Calculated properties

orthorhombic MgNiB4 in Pbam, no. 55 was studied in DFT (r2SCAN), where its unsigned quadrupole coupling constant (QCC) of Ni equals 19.1 MHz and its highest pure quadrupole resonance frequency of nickel equals 9.99 MHz.
hexagonal Ti4HgGaN2 in P-6m2, no. 187 was studied in DFT (r2SCAN), where its plasma frequency equals 2.42 eV, its root-mean-square Fermi velocity equals 2.48 ×10⁵ m/s, its ρλ equals 25.2 ×10⁻¹⁶ Ω m², its minimum plasma frequency equals 1.60 eV, its ωp,max equals 2.74 eV and its resistivity–mean free path product along the best axis equals 20.3 ×10⁻¹⁶ Ω m².
Within r2SCAN+rVV10, monoclinic KBeTiTe3 in P2_1/m, no. 11 is found to have a cell volume per atom of 29 Å³ per atom.
rhombohedral Ba6Ga5N in R-3c, no. 167 was studied in DFT (r2SCAN), where its Ba-5d N(EF) per eV per Ba atom equals 0.64, its Ga-4s N(EF) per eV per Ga atom equals 0.014, its Ga-4p N(EF) per eV per Ga atom equals 0.42 and its N-2p N(EF) per eV per N atom equals 0.092.